Within HSE06, PdCuBiSe3 (space group P212121, orthorhombic) is found to have a theoretical least direct gap of 1.06 eV.
Within HSE06, ordered In0.2Al0.8Sb (space group Imm2, orthorhombic) is found to have a theoretical least direct gap of 1.68 eV.
Bi5Nb3O15 (space group Pnc2) was studied in HSE06+D3, where its theoretical least direct gap equals 2.71 eV, its theoretical band gap with spin-orbit coupling equals 2.80 eV, its density equals 8.18 g/cm³ and its energy above competing phases equals 14 meV/atom.
Within HSE06, Ba2Bi2Te5 (space group P-3m1) is found to have a theoretical least direct gap of 0.88 eV.